| formula | space group | method | result |
|---|---|---|---|
| Sn3AuPd4La2 | P-4m2 | DFT-r2SCAN | ⟨V_Bader⟩(La) 23.3 Å3; ⟨V_Bader⟩(Pd) 22.0 Å3; ⟨V_Bader⟩(Au) 23.1 Å3; ⟨V_Bader⟩(Sn) 22.1 Å3 |
| Co5Ta4Sb5 | I-4 | DFT-r2SCAN | average Bader charge of Ta 1.26 e; average Bader charge of Co -0.80 e; average Bader charge of Sb -0.21 e |
| AlNi2Y | P63/mmc | DFT-r2SCAN | Vzz at the Y nucleus -7.77 ×10²¹ V/m²; EFG asymmetry parameter η at the Y site 0.00; Vzz at the Ni nucleus 2.87 ×10²¹ V/m²; EFG asymmetry parameter η at the Ni site 0.00; absolute value of eQV_zz/h at the nickel nucleus 11.3 MHz; highest zero-field quadrupole resonance frequency of the Ni nuclei 5.63 MHz |
| PtRhLa2 | Amm2 | DFT-r2SCAN | average Bader charge of La 1.40 e; average Bader charge of Rh -1.28 e; average Bader charge of Pt -1.52 e |
| Pb2MnI6 | P-31m | r²SCAN+U+rVV10 | valence-band separation Ev1 − Ev2 within the VBM spin channel 0.09 eV |
| GdKSe2 | R-3m | r²SCAN+rVV10 shifted to the HSE06 gap | refractive index at 589 nm (E ⊥ c) 2.52; refractive index at 589 nm for light polarized along c 2.33 |
| Rb2LiMnH6 | P-3m1 | DFT-r2SCAN | ⟨V_Bader⟩(Rb) 29.0 Å3; ⟨V_Bader⟩(Li) 3.4 Å3; ⟨V_Bader⟩(Mn) 11.3 Å3; ⟨V_Bader⟩(H) 12.4 Å3 |
| Y2RhIr3 | R-3m | DFT-r2SCAN | ⟨V_Bader⟩(Y) 14.1 Å3; ⟨V_Bader⟩(Rh) 17.8 Å3; ⟨V_Bader⟩(Ir) 20.2 Å3 |
| CuPbCsF6 | Imma | DFT-r2SCAN | b-axis hole mass mh,b 0.88 m₀; mh* along c 5.5 m₀; hole effective mass along the a axis 6.5 m₀ |
| Sn3PtCa3Ge2 | P-62m | DFT-r2SCAN | ρ × λ (worst axis) 31.2 ×10⁻¹⁶ Ω m² |
| GaFe6Mn | P-6m2 | DFT-r2SCAN | ρ × λ (worst axis) 21.7 ×10⁻¹⁶ Ω m²; degree of spin polarization of the current 50 % |
| Mn2PbRbBr8 | P-3 | DFT-HSE06 | calculated direct band gap 0.29 eV |